r2SCAN+rVV10 run on CoPS4 in C2/m, no. 12 finished: average P-site bond length (6 nearest neighbors) = 2.256 Å